Simulation summary

CaF$_4$Mg(001) slab (space group #15), 7.8-Å-thick slab / HSE / E$_{surf}$: 0.62 J/m2
GeTi$_3$(010) slab (space group #63), 9.1-Å-thick slab / r²SCAN / E$_{surf}$: 1.84 J/m2
Hf$_6$MnZn$_5$(001) slab (space group #71), 20.5-Å-thick slab / SevenNet-l3i5 (machine-learned potential) / E$_{surf}$: 1.09 J/m2
CrNb$_2$Ru(110) slab (space group #123), 8.7-Å-thick slab / MACE-MPA-0 (machine-learned potential) / E$_{surf}$: 2.06 J/m2
As$_2$Pd$_8$Sn(100) slab (space group #2), 4.5-Å-thick slab / rev-vdW-DF2 (remark: doubtful: it includes the strain energy of another functional's geometry) / E$_{surf}$: 1.29 J/m2
O$_4$PuSr(11-20) slab (space group #166), 5.8-Å-thick slab / r²SCAN (remark: doubtful: it includes the strain energy of another functional's geometry) / E$_{surf}$: 0.68 J/m2
TiW2Mn (space group F-43m), (110) surface, 6.5 Å film / r²SCAN (remark: doubtful) / E$_{surf}$: 2.68 J/m2
AlC$_2$Hf$_4$Te(11-20) slab (space group #187), 5.0-Å-thick slab / PET-OMat-S (machine-learned potential) / E$_{surf}$: 1.79 J/m2
KRhSe$_2$(10-10) slab (space group #164), 16.5-Å-thick slab / r²SCAN / E$_{surf}$: 0.50 J/m2
Al$_2$Co$_2$Cu$_3$(11-20) slab (space group #160), 6.5-Å-thick slab / r²SCAN+rVV10 (remark: doubtful: it includes the strain energy of another functional's geometry) / E$_{surf}$: 1.73 J/m2
ordered AlP$_{0.4}$Sb$_{0.6}$(100) slab (space group #119), 4.2-Å-thick slab / LDA (remark: doubtful: it includes the strain energy of another functional's geometry) / E$_{surf}$: 0.65 J/m2
CdPbS$_3$Sn(11-20) slab (space group #156), 8.1-Å-thick slab / HSE / E$_{surf}$: 0.11 J/m2